Computed values

compound; case; method; remark; result
interstitial C at the Al3Sc(111)/Ti(0001) coincidence interface; area per solute 0.87 nm², surface cell ratio 1:4, relative rotation 0°, residual Ti strain -1.6% / -1.6%; PBEsol; "the same calculation in r2SCAN missed its lab check; an idealized interface, with no sites tried inside the Ti; a lower, rearranged form isn't counted; the conductor would break within itself first"; effect of solute on work of separation, per solute atom, Rice-Wang (positive = cohesion-enhancing, negative = embrittling), Ti-side fracture surface carrying the solute -0.09 eV
TiN(111) capped by 1 ML O in the next-layer N positions, with one in three O bearing H; trichloro(cyclopentadienyl)hafnium adsorbed, in-plane cell area 0.93 nm²; transition-state theory on r²SCAN+rVV10; not checked against measurements; "Arrhenius activation energy of molecular desorption at 250 °C 0.81 eV; log10 of the prefactor of molecular desorption in s⁻¹ at 250 °C 17.8; log10 of the molecular desorption rate constant in s⁻¹ at 150 °C 8.1; log10 of the molecular desorption rate constant in s⁻¹ at 250 °C 10.0; log10 of the molecular desorption rate constant in s⁻¹ at 350 °C 11.2; log10 of the molecular desorption rate constant in s⁻¹ at 450 °C 12.1"
Sn_Ta in the outermost atomic layer of Ta(110); -; RPBE on rescaled rev-vdW-DF2 geometries; the same calculation in rev-vdW-DF2 missed its lab check on pure metals; "ΔE_sub for host + α-Sn(s) → Sn-substituted host + Ta(s) -1.35 eV; ΔE_seg (this site minus the equivalent site at 4.6 Å depth) -1.28 eV"
Cu2O(100) with 5.6 bridging OH/nm² (model of native copper oxide); reaction butanal → butanal* (bound by its C and its O), in-plane cell area 1.43 nm²; rev-vdW-DF2//r²SCAN+rVV10; r2SCAN+rVV10 missed its lab check on barriers; "reaction barrier from the adsorbed state 0.85 eV; TS energy relative to separated reactants 0.22 eV"